DFT results

With r2SCAN, we obtain for YRh2Zn3 (P6/mmm) a theoretical density of 8.237 g cm⁻³, a ⟨dNN⟩ of 2.645 angstrom, an a-axis length of 5.250 angstrom, a lattice parameter c of 4.145 angstrom and an average distance from the Rh site to its 6 nearest neighbors of 2.568 angstrom.
With PET-MAD-S 1.6+D3(BJ) (machine-learned potential), we obtain for H5NCl2 (Imm2) (remark: without LO-TO splitting) a highest optical phonon frequency at Γ of 3226 cm-1.
With MACE-MPA-0 (machine-learned potential), we obtain for CaRuCoSi2 (I-4m2) a bulk modulus B of 106 GPa.
With r2SCAN, we obtain for BaMgSbF (P4/nmm) (remark: without LO-TO splitting) a highest optical phonon frequency at Γ of 290 cm-1.